Computed values

bare Cu(111) vs. methylated a-SiO2 as a SiOCH model (2.8 nm⁻² Si-CH3, 1.4 nm⁻² OH), initial uptake of triisobutylaluminium with no inhibitor, P_prec = 10 Pa | transition-state theory on optB88-vdW//r2SCAN+rVV10 (no better than guessing on published processes) (remark: r2SCAN+rVV10 missed its lab check on sticking probabilities; first steps on ideal surfaces, not a film's selectivity; one patch of a glass that a learned potential made; the slab may have a lower form; this approach missed its lab check on selectivity; uptake on Cu(111) may be too high) | lg of the substrate-to-substrate uptake rate ratio, Cu(111) divided by SiOCH, T = 150 °C: 0.0 | lg of the substrate-to-substrate uptake rate ratio, Cu(111) divided by SiOCH, T = 250 °C: 0.0 | lg of the substrate-to-substrate uptake rate ratio, Cu(111) divided by SiOCH, T = 350 °C: -0.3